DFT results

crystal  symmetry  system  method  ε(-/2-) − E_v [eV]  E_c − ε(-/2-) [eV]
ordered Ge0.5Si0.5S2  I-4, #82  antisite sulfur on the silicon sublattice  DD-RSH-CAM  2.76  1.57